First-principles data

DFT-PBEsol run on rhombohedral CdLa2MnO6 (R-3), in the unit cell of MgLa2MnO6 finished: mean nearest-neighbour distance = 1.956 angstrom, average distance from the Cd site to its 6 nearest neighbors = 2.128 angstrom